Calculated properties

With r2SCAN meta-GGA, we obtain for orthorhombic GdWB₄ (Pbam, #55) an electrons per atom (filled shells, B 2p) of 2.5 and a band centre from the valence band top (filled shells, B 2p) of -4.45 eV.
Calculations on La2Sc2Ge2C (I4/mmm) with r2SCAN meta-GGA yield an electrons per atom (filled shells, La 5d) of 2.0, an electrons per atom (filled shells, La 4f) of 0.2, a band centre from the Fermi level (filled shells, La 4f) of -1.61 eV, an electrons per atom (filled shells, Sc 3d) of 1.7, an electrons per atom (filled shells, Ge 4s) of 1.4 and a band centre from the Fermi level (filled shells, Ge 4s) of -8.01 eV.